Simulation summary

Within WC, InAlPAs (P-4m2) is found to have a calculated widest DOS gap near the Fermi level E_F of 1.049 eV and a calculated gap between the highest occupied and lowest unoccupied levels of 1.049 eV. In experiments on undoped Se (P3121), the band gap is 1.8 eV (0 K). Within LDA, Mg_{Se} in trigonal selenium (P3121) (3.7% Mg-doped) is found to have a calculated widest DOS gap near the Fermi level E_F of 0.406 eV and a calculated gap between the highest occupied and lowest unoccupied levels of 0.406 eV. Within r2SCAN, As_{P} (site 2 of 2) in GaBP2 (Pmc21) (substituted fraction x = 1/16) is found to have a calculated widest DOS gap near the Fermi level E_F of 0.495 eV and a calculated gap between the highest occupied and lowest unoccupied levels of 0.495 eV. Within HSE06, neutral V_{S} in CsScS2 (R-3m) (supercell of 28 atoms) (remark: doubtful: the moment doesn't fit the electron count, so bands are partly filled on this k-mesh) is found to have a calculated widest DOS gap near the Fermi level E_F of 2.093 eV, a calculated gap between the highest occupied and lowest unoccupied levels of 0.000 eV, a total spin magnetic moment of the cell of 1.25 Bohr magnetons and a largest local magnetic moment (spin contribution) of 0.093 Bohr magnetons. Within HISS, neutral Kr_{i} in thallium tin trichloride (P-1) (supercell of 30 atoms) is found to have a calculated widest DOS gap near the Fermi level E_F of 3.474 eV and a calculated gap between the highest occupied and lowest unoccupied levels of 3.474 eV. Within DSH, Na_{Ca} (site 2 of 3) in Ca3Gd4O9 (R3) (substituted fraction x = 1/6) is found to have a calculated widest DOS gap near the Fermi level E_F of 5.081 eV, a calculated gap between the highest occupied and lowest unoccupied levels of 0.275 eV, a total spin magnetic moment of the cell of 55 Bohr magnetons and a largest local magnetic moment (spin contribution) of 6.992 Bohr magnetons. Within B3LYP, MoW5S3Te9 (P3) (two dopants in close proximity) (remark: doubtful) is found to have a calculated widest DOS gap near the Fermi level E_F of 0.956 eV and a calculated gap between the highest occupied and lowest unoccupied levels of 0.956 eV. Within HSE06, Hg_{Cu} in Cu2B2S3Se (C2) (substituted fraction x = 1/8) is found to have a calculated widest DOS gap near the Fermi level E_F of 1.831 eV and a calculated gap between the highest occupied and lowest unoccupied levels of 0.000 eV.